Calculated properties

crystal	symmetry	system	theory	shortest B-Ti distance [Å]	distance of B from the nearest ideal C site (a vacated one) [Å]
titanium carbide (TiC)	Fm-3m, no. 225	B at a vacancy trap on the C sublattice, B coordinated by 6 Ti	r²SCAN	2.21	0.00